AM05 run on B2 RuGa (Pm-3m) finished: spin magnetic moment μS on the ruthenium atom = 0.00 μB
BLYP run on rutile RuO2 finished: spin magnetic moment μS on the ruthenium atom = 0.00 μB
r2SCAN+D4 run on 9R-BaRuO3 finished: spin magnetic moment μS on the ruthenium atom = 0.86 μB